Task: estimate the hybrid DFT (HSE06) result for an O vacancy with added 2 F near the interface of amorphous La2O3 on amorphous HfO2 (0.5 Å into the amorphous HfO2 from interface 1) (remark: one site in one model; includes a wider rearrangement of the stack; its depth differs with its charge; not checked against measurements).
Answer: passivation energy gain relative to 2 free F atoms (positive = bound), for charge +1 both with and without the added atoms 9.80 eV

Q: What does r2SCAN+rVV10 give for a SnSSe monolayer (Se-Sn-S from the bottom) on SnS₂, the upper layer displaced by 7/12 of the long diagonal of the cell relative to AbC CaB stacking (sites lettered from the bottom, anions in capitals, strained to a common lattice, AbC AbC is at 1/3) (remark: not checked against measurements)?
A: The bilayer energy minus that of the AbC AbC stacking sequence is 16.45 meV per unit cell, the interlayer distance between facing atomic planes is 3.247 angstrom and the ΔV (top vacuum − bottom vacuum) is -278.9 mV.

Task: estimate the RPBE//r2SCAN+rVV10 result for the reaction Hf(NMe2)* + F* + HNMe2(g) → Hf(NMe2)2* + HF(g) at the added Hf atom (originally bonded to 6 F) on HfF₄(100) surface with one added formula unit of HfF₄ (1.52 nm² cell) (remark: not checked against measurements).
Answer: ligand uptake energy (negative = exothermic) 1.54 eV

Task: estimate the DFT (r2SCAN) result for C_N at the (111) CTB with a cation twin plane in HfN (Fm3̄m, no. 225) (remark: not checked against measurements; the reference site may not be converged).
Answer: E_seg at the site nearest the fault plane, negative for binding 0.159 eV, E_seg at the most stable site near the fault, negative for binding -0.026 eV and Δγ per 1% of sites (dilute random solution estimate) 6.4 mJ/m²

Q: What does rev-vdW-DF2 give for an ordered monolayer of the carboxylic acid C12H22O2 (R-COOH → RCOO* + H*, R = undec-10-enyl, H* on a surface anion) on clean AlN(101̄0) surface (3.24 molecules per nm², 1 per cell) (remark: not checked against measurements)?
A: The ΔE_rxn per molecule (vs uncoated surface + gas, negative if favourable) is -5.31 eV and the area-normalized reaction energy with respect to the uncoated substrate and the vapor (negative values favorable) is -17.2 eV/nm².

Q: What does transition-state theory with Eckart tunneling on r2SCAN-D4//ωB97X-D3(BJ) give for the gas-phase ligand exchange Ru(EtCp)(dmpd) + AlCl3 → Ru(dmpd)Cl + Al(EtCp)Cl2 (dmpd: 2,4-dimethylpentadienyl) (remark: not checked against measurements; in ωB97M-V at 300 °C it's limited by the products' separation, so only an upper bound; a lower saddle may exist; the pair may be trapped as a complex)?
A: The log10 of the bimolecular rate constant in cm³/(molecule·s) at 100 °C (high-pressure limit) is -33.2, the log10 of the bimolecular rate constant in cm³/(molecule·s) at 200 °C (high-pressure limit) is -27.8, the log10 of the bimolecular rate constant in cm³/(molecule·s) at 300 °C (high-pressure limit) is -24.3 and the log10 of the bimolecular rate constant in cm³/(molecule·s) at 400 °C (high-pressure limit) is -21.9.

Q: What does r2SCAN+rVV10 give for a 3-atom Sn cluster on clean beta-phase Si₃N₄(0001) (unreacted with the surface) (remark: this method missed its lab check; the program warned about an electronic state; the surface is metastable, as it has a lower form)?
A: The energy difference between heaped or upright and flat-lying structures (former minus latter) is 2.89 eV.

Q: What does ωB97X-D3(BJ) give for the post-reactive complex for MoO₂Br₂ + Si(NH₂)₃ → MoOBr₂ + Si(O)(NH₂)₃ (gas phase) (doublet; second reactant: a molecular model of a K centre, which is a threefold Si with an unpaired electron; surface modeled: silicon nitride)?
A: The S − ΣS(free reactants) at 298 K, 1 bar is -195.0 J/(mol K), the length of the additional Mo-N bond between the two reactants is 2.24 angstrom, the order of the additional molybdenum-nitrogen bond between the two reacting species from Mayer analysis is 0.50, the q_Hirshfeld (first reactant fragment) is -0.43 e and the fragment spin population of reactant 1 is 0.98.

Task: estimate the hybrid DFT (HSE06) result for Zn_In in bixbyite In₂O₃ (Ia3̄, no. 206) (on the In site with 6 O neighbours at a mean 2.19 Å, net spin 1 μB at charge 0 and 0 μB at charge -1, in a metastable form at charge 0) (remark: the same atoms are lower as another defect; the host also self-traps holes; such barriers missed their lab check, and real ones can be far lower).
Answer: non-radiative hole-capture barrier by Marcus theory, starting from charge state -1 0.00 eV

Q: What does r2SCAN+rVV10 give for the reaction 1/2 N2(g) → N(surface) on initially bare Ru(10-10), after adsorbing 8.7 N per nm² (0.92 nm² cell) (remark: this method missed its lab check; r2SCAN+rVV10's magnetism here may be an artefact)?
A: The avg. reaction energy, zero to current coverage is -0.69 eV and the avg. reaction energy, initial coverage 6.5 nm⁻², final coverage as stated is -0.59 eV.

Q: What does r2SCAN+rVV10 give for a short-circuited W(110)/Hf₀.₅Zr₀.₅O₂(001)/W(110) capacitor with a polar Pca2_1 film (8 cation planes thick, ordered alloy, bcc W strained to fit the film, abrupt single-domain model, polarization counted from cubic fluorite, with Ru in place of the metal of the electrode's first plane at its top interface, polarized away from the top interface, planes counted from the interface that the polarization points away from) (remark: not checked against measurements)?
A: The PDOS of cation plane 1 at the Fermi level is 0.066 per eV per cation, the PDOS of cation plane 2 at the Fermi level is 0.0041 per eV per cation, the PDOS of cation plane 3 at the Fermi level is 0.00027 per eV per cation, the PDOS of cation plane 4 at the Fermi level is 1.9e-05 per eV per cation, the PDOS of cation plane 5 at the Fermi level is 5.1e-05 per eV per cation and the PDOS of cation plane 6 at the Fermi level is 0.00062 per eV per cation.

Task: estimate the r2SCAN ΔSCF on r2SCAN+rVV10 geometries result for a Si atom (bonded to 3 O and C) of intact adsorbed (3-aminopropyl)triethoxysilane on uncovered (110) face of molybdenum (coverage 0.65 per nm²) (remark: not checked against measurements).
Answer: core-level Si 2p3/2 binding-energy shift (relative to Si bonded to 3 O and C in gaseous APTES, after adding the adsorbate-free surface's work function) 0.44 eV, initial-state part of the Si 2p3/2 shift (relative to Si bonded to 3 O and C in gaseous APTES, after adding the adsorbate-free surface's work function) 2.82 eV and final-state (screening) part of the Si 2p3/2 shift (relative to Si bonded to 3 O and C in gaseous APTES, after adding the adsorbate-free surface's work function) -2.38 eV

Task: estimate the r2SCAN-D4//ωB97X-D3(BJ) result for the vapor-phase abstraction reaction of (ethylbenzene)(1,3-butadiene)ruthenium with NH₂ to Ru(cyclo[C(CH₂CH₂)CHCHCHCHCH])(CH₂CHCHCH₂) + NH₃ (PhEt: ethylbenzene) (remark: the same calculation in ωB97M-V missed its lab check on transition metals' reaction enthalpies).
Answer: ΔrH(298 K) -28.1 kJ mol⁻¹

Q: What does HSE06 ΔSCF on r2SCAN+rVV10 geometries give for an O atom (in C9H22O4V; bonded to C and V; one of 3 alike) of the adsorbed product of the step O-H* + VO(OiPr)3 → O-V(OH)(OiPr)3* on α-cristobalite SiO₂ (101) with silanol number αOH = 4.9 nm⁻² (single silanols) (coverage 0.61 per nm²) (remark: not checked against measurements; the product may have lower forms)?
A: The core-level O 1s binding-energy shift (relative to O bonded to C and V in gaseous VO(OiPr)3) is 0.42 eV.

Q: What does r2SCAN on HSE06 geometries give for the (Zn_Ga + Ga_As) complex in zinc blende GaAs (F4̄3m, no. 216) (charge 0, spin 1/2, about Cs symmetry, nucleus: As with 4 Ga at 2.46 to 2.48 Å, 3.77 Å from the atom with the most spin, mean of 2 alike) (remark: probably depends on the cell's size; the isotropic part lacks core polarization; in a test radical the isotropic part was over 25% off the all-electron value)?
A: The A_iso(⁷⁵As) is 24.9 MHz and the b(⁷⁵As) (anisotropic hf term, A∥ = a + 2b) is 11.4 MHz.

Task: estimate the hybrid DFT (HSE06) result for Pt on Si's site next to interstitial Na in diamond cubic Si (Fd-3m) (charge 0, spin 1/2, about C1 symmetry, nucleus: Pt with 4 Si at 2.32 to 2.38 Å and 1 Na at 2.67 Å, part of the defect and with the most spin) (remark: transition-metal guests' couplings missed their lab check; the ground state is unsure; the orbital term is left out, and may be large).
Answer: anisotropic ¹⁹⁵Pt hyperfine coupling constant b (A∥ = a + 2b) 244 MHz

Task: estimate the HSE06 ΔSCF on r2SCAN geometries result for the (Hᵢ + Cd_In) complex in zinc blende InP (charge 0, atom: P with 1 Cd at 2.48 Å and 3 In at 2.54 to 2.55 Å, 2.5 Å from the defect) (remark: such values missed their lab check, which had only other elements; one k-point can split like atoms by about 0.3 eV).
Answer: P 2p core-level binding energy shift from the defect-free crystal -0.17 eV

Q: What does r2SCAN+rVV10 give for the reaction Si-O + H2 → Si-H + H-O of one molecule with one Si-O bond in Al₂SiO₅ (amorphous) (at one 1.61 Å bond picked for a low product, with the attacked Si bonded to 4 O, and the leaving O to 1 Si and 1 Al at an angle of 113° to the bond) (remark: not checked against measurements; a learned potential made the glass; other bonds change too; the search is unsure in glasses with a metal)?
A: The insertion energy of the intact molecule from the gas phase to a site beside the bond in the empty glass is -0.18 eV.

Q: What does TASK give for near-interface As vacancy in HfO₂/GaAs(110) (0.9 Å into the GaAs from interface 1, the upper (110) face of GaAs against HfO2, at a site bonded to 3 Ga + 1 Hf) (remark: one site in one model; one charge is only metastable; includes a wider rearrangement of the stack; not converged with the cell's size; the same calculation in HSE06 missed its lab check)?
A: The (+3/+1) charge transition level above the VBM of GaAs is -0.44 eV and the (+2/+1) charge transition level above the VBM of GaAs is -0.91 eV.

Task: estimate the RPBE//rev-vdW-DF2 result for dissociation of adsorbed SiCl₄ into SiCl₃* and Cl* on the Ni/Si-terminated (111) surface of NiSi at an EtCp precoverage of 1.9 nm⁻² (1.54 nm² cell) (remark: the clean surface's cell may differ in width).
Answer: difference in gas-referenced transition-state energy between the covered and clean surfaces (covered − clean) 0.20 eV

Q: What does r2SCAN+rVV10 give for one triplet O2 molecule in amorphous MgAl2O4 (at one cell's lowest site, centred 2.47 Å from the nearest atom of the undisturbed glass, closest contact O to Al 2.32 Å, at rest) (remark: a learned potential made the glass; the search can miss sites where the gas takes an electron or reacts; the gas is partly an ion, which semilocal DFT favours)?
A: The molecular Bader charge is -0.37 e, the integrated spin density on the molecule divided by the free-molecule value is 0.85, the molecular bond length is 1.254 angstrom, the largest shift in position of a host atom is 0.31 angstrom and the host strain energy is 0.29 eV.

Q: What does rev-vdW-DF2 give for an ordered monolayer of the carboxylic acid C5H10O2 (R-COOH → RCOO* + ½ H2, R = butyl) on bare Rh(111) (4.02 molecules per nm², 1 per cell) (remark: this kind of calculation missed its lab check)?
A: The ML thickness (top atom of uncoated substrate to top atom of film, leaving out H) is 6.4 angstrom.

Q: What does hybrid DFT (HSE06) give for the (Liᵢ + Fe_Ga) complex in beta-Ga₂O₃ (C2/m, no. 12) (charge +1, spin 5/2, on the Ga site with 6 O at a mean 2.00 Å, about C1 symmetry, nucleus: O with 1 Li at 1.83 Å, 2 Ga at 1.87 to 2.04 Å and 1 Fe at 2.00 Å, 2.0 Å from the atom with the most spin)?
A: The PAW-sphere p spin population of the atom is 0.086 electrons.

Task: estimate the optB88-vdW on rev-vdW-DF2 geometries result for an ordered monolayer of the carboxylic acid C19H38O2 (R-COOH → RCOO* + H*, R = octadecyl, H* on a surface anion) on bare monoclinic ZrO2(001) (2.48 molecules per nm², 2 per cell) (remark: not checked against measurements; the surface may rebuild to a lower form; includes a rearrangement of the surface).
Answer: ΔE_rxn per molecule (vs uncoated surface + gas, negative if favourable) -4.39 eV